Simulation summary

compound  case  theory  remark  thermochemical threshold energy at 0 K [eV]
electron-impact cracking of AsFBr2 gas to AsFBr⁺ + Br + 2e⁻  -  ωB97M-V//ωB97X-D3(BJ)  not checked against measurements  11.26
the gas-phase dissociative electron attachment e⁻ + SiMe2(NH2) → SiMe2⁻ + NH2  -  CCSD(T)//ωB97X-D3(BJ)  not checked against measurements  2.95
gas-phase dissociative ionization e⁻ + NiCl2(NHMe2) → NiCl(NHMe2)⁺ + Cl + 2 e⁻  -  r2SCAN-D4//ωB97X-D3(BJ)  not checked against measurements; an electronic state is unsure  11.00
dissociative electron capture by gaseous ZrHCl2 to give ZrHCl + Cl⁻  -  PBE0-D3(BJ)//ωB97X-D3(BJ)  not checked against measurements  1.74
the gas-phase dissociative electron attachment e⁻ + Mo(iPr)Cl5 → Mo(iPr)Cl4⁻ + Cl  -  ωB97M-V//ωB97X-D3(BJ)  not checked against measurements; far from the other functionals  -2.40
the gas-phase dissociative ionization e⁻ + C2H3 → CH2 + CH⁺ + 2 e⁻  parent molecule: vinyl radical  B2GP-PLYP-D3(BJ)//ωB97X-D3(BJ)  not checked against measurements  17.79
the gas-phase dissociative electron attachment e⁻ + FeF2(CO) → FeF2⁻ + CO  -  CCSD(T)//ωB97X-D3(BJ)  not checked against measurements; spin-contaminated  -0.93
gas-phase electron-impact dissociative ionization ZnHCl + e⁻ → H⁺ + ZnCl + 2e⁻  -  r2SCAN-D4//ωB97X-D3(BJ)  not checked against measurements  16.94
gas-phase dissociative ionization e⁻ + GaH2(NHMe) → GaH(NHMe) + H⁺ + 2 e⁻  -  PBE0-D3(BJ)//ωB97X-D3(BJ)  not checked against measurements  16.98
gas-phase dissociative ionization e⁻ + Hf(vinyl)Cl3 → HfCl3 + C2H3⁺ + 2 e⁻  -  CCSD(T)//ωB97X-D3(BJ)  not checked against measurements  12.33
gas-phase dissociative ionization e⁻ + Si(iBu)F3 → SiF3⁺ + iBu + 2 e⁻  -  B2GP-PLYP-D3(BJ)//ωB97X-D3(BJ)  not checked against measurements  13.25
electron-impact cracking of MoOFCl gas to MoFCl⁺ + O + 2e⁻  -  ωB97M-V//ωB97X-D3(BJ)  not checked against measurements  15.34